First-principles data

Within r2SCAN+rVV10, the reaction Si-O + H2O → Si-OH + H-O of one molecule with one Si-O bond in densified vitreous SiO2 (at one 1.65 Å bond picked for a low transition state, with the attacked Si bonded to 4 O, and the leaving O to 2 Si at an angle of 123° to the bond, with the molecule beside it, before it reacts) (remark: the glass is a bond-switching model) is found to have a distance between the attacked Si and the leaving O of 1.73 Å, a distance between the attacked Si and the O of the molecule of 1.84 Å, a distance between the O of the molecule and the transferred H of 0.99 Å and a distance between the leaving O and the transferred H of 2.23 Å.
The reaction Si-O + HBr → Si-Br + H-O of one molecule with one Si-O bond in porous organosilicate glass (SiCOH) with two methyl groups to three Si (modelled as Si27C18O45H54) (at one 1.64 Å bond picked for a low transition state, with the attacked Si bonded to 3 O and 1 C, and the leaving O to 2 Si at an angle of 128° to the bond, at the transition state) was studied in r2SCAN+rVV10 (remark: the glass is a bond-switching model), where its distance between the attacked Si and the leaving O equals 1.89 Å, its distance between the attacked Si and the Br of the molecule equals 2.70 Å, its distance between the Br of the molecule and the transferred H equals 2.07 Å and its distance between the leaving O and the transferred H equals 1.01 Å.